First-principles data

NiRhTeO6 in No. 102 by r2SCAN+U (remark: the magnetic order is undecided) -> largest atomic moment 1.71 μB, magnetisation 0.36 T, lead of parallel spins over the best other order 2 meV per magnetic atom
silver copper ruthenium oxide Ag2CuRuO4 in No. 10 by r2SCAN+U -> largest atomic moment 1.12 μB, magnetisation 0.00 T, lead of parallel spins over the best other order -55 meV per magnetic atom
CrV2S4 in C2/m by revTPSS -> largest atomic moment 2.39 μB, magnetisation 0.00 T, size of the spin polarisation at Fermi level 0.00 %, lead of parallel spins over the best other order -46 meV per magnetic atom
titanium vanadium sulfide Ti3VS6 in No. 148 by r2SCAN -> largest atomic moment 1.99 μB, magnetisation 0.00 T, size of the spin polarisation at Fermi level 0.00 %, lead of parallel spins over the best other order -12 meV per magnetic atom
Sc5Al4 intermetallic in No. 193 by r2SCAN (remark: the magnetic order is undecided) -> largest atomic moment 0.11 μB, magnetisation 0.04 T, size of the spin polarisation at Fermi level 10 %, lead of parallel spins over the best other order 0.0 meV per magnetic atom
La11Sn10 in I4/mmm by r2SCAN -> largest atomic moment 0.28 μB, magnetisation 0.00 T, size of the spin polarisation at Fermi level 0.00 %, lead of parallel spins over the best other order -11 meV per magnetic atom
ruthenium iridium oxide RuIr3O8 in No. 71 by r2SCAN -> largest atomic moment 0.49 μB, magnetisation 0.05 T, size of the spin polarisation at Fermi level 9 %, lead of parallel spins over the best other order 9 meV per magnetic atom
PaOI2 in No. 160 by r2SCAN+rVV10 (remark: the magnetic order is undecided) -> largest atomic moment 0.64 μB, magnetisation 0.11 T, lead of parallel spins over the best other order 0.0 meV per magnetic atom
iridium vanadium oxide IrVO5 in No. 15 by r2SCAN -> largest atomic moment 0.31 μB, magnetisation 0.00 T, lead of parallel spins over the best other order -5 meV per magnetic atom
MnSnF6 in R-3 by r2SCAN -> largest atomic moment 4.24 μB, magnetisation 0.00 T, lead of parallel spins over the best other order -5 meV per magnetic atom
samarium chromium boride SmCrB4 in No. 55 by r2SCAN (remark: 4f moments left out) -> largest atomic moment 1.77 μB, magnetisation 0.00 T, size of the spin polarisation at Fermi level 0.00 %, lead of parallel spins over the best other order -247 meV per magnetic atom
eta carbide (Fe2C) by r2SCAN (remark: the magnetic order is undecided) -> largest atomic moment 1.94 μB, magnetisation 1.58 T, size of the spin polarisation at Fermi level 68 %, lead of parallel spins over the best other order 3 meV per magnetic atom; vs experiment: Fe2C (χ, C2/c): saturation moment per atom = 1.17 μB
VTe2 in P-3m1 by r2SCAN+rVV10 -> largest atomic moment 1.57 μB, magnetisation 0.00 T, size of the spin polarisation at Fermi level 0.00 %, lead of parallel spins over the best other order -6 meV per magnetic atom
nickel vanadium selenide NiV2Se4 in No. 12 by r2SCAN+rVV10 -> largest atomic moment 1.82 μB, magnetisation 0.00 T, size of the spin polarisation at Fermi level 0.00 %, lead of parallel spins over the best other order -23 meV per magnetic atom
calcium molybdenum oxide Ca3Mo2O7 in No. 9 by r2SCAN+U+rVV10 -> largest atomic moment 1.04 μB, magnetisation 0.00 T, lead of parallel spins over the best other order -41 meV per magnetic atom
Mn2Fe3Ge in I41/amd by r2SCAN -> largest atomic moment 3.20 μB, magnetisation 0.00 T, size of the spin polarisation at Fermi level 0.00 %, lead of parallel spins over the best other order -13 meV per magnetic atom